At the DFT-HSE06 level, ZrV3C4(11-20) (R-3m) (6.0 Å film) shows a theoretical bandgap of 0.0 eV.
At the r2SCAN+rVV10 level, Zn substituting for Al (site 2 of 5) in RuPtNi3Al5 (P4mm) (1 in 20) shows a near-Fermi-level density of states (DOS, window half-width ≈ 0.4 eV) of 0.405 states/eV per atom.
At the DFT-HSE06 level, the (110) surface of Zr2NbBi (P4/mmm) (10.4 Å film) (remark: doubtful: it includes the strain energy of another functional's geometry) shows an E_surf of 1.4 J/m2.
At the DFT-r2SCAN level, Se_S (3-fold site) in Mo4GaS8 (F-43m) (12.5% Se) shows a spin polarisation in the vicinity of the Fermi level of -30.39 %, a total spin moment ms of the cell of 0.999 μ_B and a largest on-site spin moment of 0.204 μ_B.
According to DFT-PBEsol, Nb3WPt2Al6 (R3m) has a volume per atom of 15 Å3/atom.
At the N12 level, the (001) surface of LiBeN (P21/c) (9.4 Å film) shows a theoretical bandgap of 1.6 eV.
At the TM level, Lu_Gd in cubic Laves phase GdNi2 (1 in 8) (remark: doubtful) shows a near-Fermi-level density of states (DOS, window half-width ≈ 0.4 eV) of 0.662 states/eV per atom, a spin polarisation in the vicinity of the Fermi level of 1.26 %, a total spin moment ms of the cell of 7.013 μ_B and a largest on-site spin moment of 6.783 μ_B.
At the SCAN level, Sn_In (q = 0) in Ni3InSnS2 (R-3m) (28-atom cell, from the pure elements) (remark: doubtful: it includes the strain energy of another functional's geometry) shows a defect formation energy of 0.4 eV.
According to DFT-HSE06, Co2NiAg (I4/mmm) (remark: doubtful: it includes the strain energy of another functional's geometry) has a ΔHf of 0.2 eV atom⁻¹.
At the HISS level, half-Heusler ZrRuSb(1 1 0) (11.1 Å film) shows a near-Fermi-level density of states (DOS, window half-width ≈ 0.2 eV) of 0.546 states/eV per atom.
According to DFT-r2SCAN, the (110) surface of Y2PdAg (P4/mmm) (14.9 Å film) has an E_surf of 1.0 J/m2.
According to DFT-r2SCAN, Co_Ta (4-fold site) in Ta5B2P (Fmmm) (1 in 20) has an a of 8.636 Å, a cell length b of 8.646 Å, a c of 11.49 Å, an avg. dopant–NN distance (4 neighbors) of 2.425 Å and a volumetric strain based on volume per atom of -1.649 %.
At the DFT-PBEsol level, FeB-type HfSi shows a near-Fermi-level density of states (DOS, window half-width ≈ 0.4 eV) of 0.276 states/eV per atom.
At the vdW-DF level, the (101) surface of RuPt5Pd4 (P4/mmm) (10.8 Å film) shows a WF of 4.9 eV.
At the WC level, V_In (q = 0) (site 2 of 2) in ScInO3 (R3) (40-atom cell) shows a theoretical widest DOS gap near the Fermi level EF of 2.641 eV and a theoretical E_gap (HOMO-LUMO) of 0.287 eV.
At the PBEsol+D3 level, K3Ag3As2 (R-3m) shows an electron effective mass of 0.21 m_e.